First-principles data

Formula  Case  Method  Remark  Result
phosphorus at the Σ5 (210)[001] symmetric tilt grain boundary in fcc copper  most stable interstitial site, one solute atom per 0.86 nm²  DFT-r2SCAN  this method missed its lab check  segregation energy from a substitutional site in bulk Cu (negative if bound) -0.72 eV
Ti at the Cu/β-Si<sub>3</sub>N<sub>4</sub> coincidence phase boundary, (111) plane of Cu against (0001) plane of β-Si<sub>3</sub>N<sub>4</sub>  substituting on the most compressed Cu site, one solute atom per 0.50 nm², matched at 9:1 surface cells, rotated by 0°, Si3N4 strained by -0.3% and -0.3%  DFT-r2SCAN  not checked against measurements; an idealized interface, with no sites tried inside the Si3N4  segregation energy from a substitutional site in bulk Cu (negative if bound) 0.18 eV
S at the coincidence interface of Cu(111) with N-terminated WC-type TaN(0001)  one solute atom per 0.66 nm², matched at 4:3 surface cells, rotated by 30°, TaN strained by -0.6% and -0.6%  DFT-r2SCAN  not checked against measurements; an idealized interface, with no sites tried inside the TaN  segregation energy from a substitutional site in bulk Cu (negative if bound) (most stable site) -0.05 eV
Al at the Cu(111)/TiN(111) coincidence interface with Ti-terminated TiN  one solute atom per 0.66 nm², matched at 4:3 surface cells, rotated by 30°, TiN strained by -2.4% and -2.4%  DFT-PBEsol  not checked against measurements; an idealized interface, with no sites tried inside the TiN  segregation energy from a substitutional site in bulk Cu (negative if bound) (most stable site) -0.12 eV